Na2TiS3 in C2/m / r2SCAN+rVV10 / computed band gap: 1.33 eV
BeBrF in P2_1/c, No. 14, start: r²SCAN / G0W0@r2SCAN / least direct gap by G0W0 from r2SCAN: 9.00 eV / excess of the least direct gap over the band gap by G0W0 from r2SCAN: 0.00 eV